Crystal, System, Functional, Remark, Result
RhO(cod)* → Rh(cod)* + O* over the Rh(100) slab, "cod: 1,5-cyclooctadiene", harmonic transition-state theory on r2SCAN+rVV10//rev-vdW-DF2, the same calculation in rev-vdW-DF2 missed its lab check on barriers; the saddle has no imaginary mode on a rigid slab, log10 k_fwd (s⁻¹) at 200 °C 11.2; log10 k_fwd (s⁻¹) at 300 °C 11.5; log10 k_fwd (s⁻¹) at 400 °C 11.8; log10 of the reverse reaction rate per site in s⁻¹ at unit coverages and 300 °C 10.3
the reaction Ir(acac)(CO)2* + O* → Ir(CH3C(O)CC(CH3)O)(CO)2* + OH* on Ir(111) precovered with 7.4 O per nm², "1.61 nm² cell, acac: acetylacetonate", harmonic transition-state theory on r2SCAN+rVV10//rev-vdW-DF2, "the same calculation in rev-vdW-DF2 missed its lab check on clean surfaces' barriers; the barrier may be far too high, as the path may not begin at the reactant's lowest pose; may be too fast, as any rise to the separated fragments isn't counted", "log10 k_fwd (s⁻¹ per site, unit coverages) at 200 °C -8.2; log10 k_fwd (s⁻¹ per site, unit coverages) at 300 °C -4.7; log10 k_fwd (s⁻¹ per site, unit coverages) at 400 °C -2.3"
the reaction CH3CH(CH3)OH* → CH3CH(CH3)O* + H* on Mo(110) precovered with 2.3 acac per nm², "1.75 nm² cell, acac: acetylacetonate", harmonic transition-state theory on RPBE//rev-vdW-DF2, "the layer has a lower arrangement that the search missed; may be too fast, as any rise to the separated fragments isn't counted; the reactant is unbound in this method, so this means little", log10 k_fwd (s⁻¹) at 200 °C 13.0; log10 k_fwd (s⁻¹) at 300 °C 13.1; log10 k_fwd (s⁻¹) at 400 °C 13.1
breakdown of surface-bound CH3 to adsorbed CH2 and one H adatom on ruthenium (10-15) precovered with 7.4 × 10¹⁴ CH3/cm², 1.35 nm² cell, harmonic transition-state theory on RPBE//rev-vdW-DF2, -, log10 k_fwd (s⁻¹) at 200 °C 9.1; log10 k_fwd (s⁻¹) at 300 °C 9.8; log10 k_fwd (s⁻¹) at 400 °C 10.3; log10 of the reverse reaction rate per site in s⁻¹ at unit coverages and 300 °C 7.6
reaction Ti(CH3)2Cp2* + H* → Ti(CH3)Cp2* + CH4* on Si-terminated C49-TiSi2(021) (axes a < c < b), -, harmonic transition-state theory on r2SCAN+rVV10//rev-vdW-DF2, "the same calculation in rev-vdW-DF2 missed its lab check on barriers; the saddle is only one stage's, and another may be higher; the barrier may be far too high, as the path may not begin at the reactant's lowest pose; DFT didn't follow the whole path", "log10 k_fwd (s⁻¹ per site, unit coverages) at 200 °C -2.3; log10 k_fwd (s⁻¹ per site, unit coverages) at 300 °C 0.6; log10 k_fwd (s⁻¹ per site, unit coverages) at 400 °C 2.6; log10 of the reverse reaction rate per site in s⁻¹ at unit coverages and 300 °C -3.2"